At the r2SCAN+rVV10 level, a surface Cu atom (bonded to 9 Cu, and to O of the adsorbate; 0.1 Å above the adsorbate-free surface's top heavy atom) beside intact adsorbed iPrOH on clean (111) surface of copper (surface coverage 1.14 nm⁻²) shows a minimum Cu–Cu bond length of 2.53 Å, a largest bond length d(Cu–Cu) of 2.56 Å and a Cu–O bond length to the adsorbate of 2.18 Å.